Calculated properties

Within r²SCAN+rVV10, Cs3AcV2S8 (P-3m1) is found to have a formation energy of -1.5 eV atom⁻¹.